First-principles data

solute Ni at the Σ9 (111)/(-1-15) asymmetric grain boundary ([1-10] tilt axis) in fcc copper, substituting on the most open Cu site, one solute atom per 1.00 nm²
functional: r2SCAN
remark: this method missed its lab check
E_seg relative to a substitutional site in bulk Cu (negative if bound): 0.12 eV